Ga2AlN3 (Cmc2_1, #36) by r2SCAN+rVV10 -> density 5.25 g cm⁻³, formation energy ΔE_cp relative to the most competing phases 1 meV atom⁻¹, atomization energy per atom 5.07 eV per atom
VSi2O6 (C2/c, #15) by r2SCAN+U -> density 3.30 g cm⁻³, formation energy ΔE_cp relative to the most competing phases 64 meV atom⁻¹
β-dicobalt diphosphate by r²SCAN -> density 4.10 g cm⁻³, atomization energy per atom 5.26 eV per atom
TiVC (Pnma, #62) by r²SCAN -> density 5.13 g cm⁻³, formation energy ΔE_cp relative to the most competing phases 78 meV atom⁻¹, atomization energy per atom 6.28 eV per atom, density of states at the Fermi energy 0.57 per eV per atom